Q: What does r²SCAN give for BiSb3S3Te3 in Imm2 (at 4 GPa)?
A: The cell parameter a is 3.743 angstrom, the cell parameter along the b axis is 5.710 angstrom, the cell length c is 24.43 angstrom, the volumetric mass density is 6.698 g/cm³, the average nearest-neighbor distance ⟨dNN⟩ is 2.798 angstrom and the min. Te–1NN distance is 2.855 angstrom.

Q: What does HSE give for K2CuC2O6 in Fdd2?
A: The net magnetic moment μ is 0.09 μB per atom.

Task: estimate the r²SCAN+D3(BJ) result for PtN2O2 in R-3m, no. 166.
Answer: average volume per atom 13.4 Å3/atom

Q: What does r²SCAN0 give for Cu2AlBSe4 in I-4?
A: The theoretical minimum direct band gap is 3.544 eV.

Q: What does rVV10 give for C12H12Br2Cl2CuN2 in P-1, no. 2?
A: The largest local spin magnetic moment μ_spin is 0.477 Bohr magnetons.

Task: estimate the GFN1-xTB (tight binding) result for GaB3N4 in Imm2 (remark: doubtful: it relaxed to a cell whose proportions differ from the given one's by over 8%; without LO-TO splitting).
Answer: highest phonon wavenumber at q = 0 (without LO–TO splitting) 1467 cm^-1

Task: estimate the HSE result for Ca2PdIr3Ge2P2 in C2.
Answer: theoretical band gap 0.00 eV

Task: estimate the r²SCAN result for HfCoGe in Pnma, no. 62 (biaxial ε∥ = +4.5%, (010) plane).
Answer: maximum first-shell bond length around cobalt 2.548 angstrom and out-of-plane strain ε⊥ for the (010) orientation -4.137 %

Q: What does GGA-PBEsol give for SrPb4Te2Se3 in Cm, no. 8?
A: The average volume per atom is 30.9 Å3/atom.

Q: What does DD-r²SCANH give for half-Heusler TiPtGe in F-43m, no. 216 (shear strain of +1.2% between the [001] and [110] directions)?
A: The theoretical band gap is 1.38 eV.

Q: What does HSE12s give for LaRuSi2 in Cmcm, no. 63?
A: The average volume per atom is 18.9 Å3/atom.

Q: What does r²SCAN+SOC give for ZnPo in F-43m?
A: The enthalpy of formation is -0.21 eV/atom.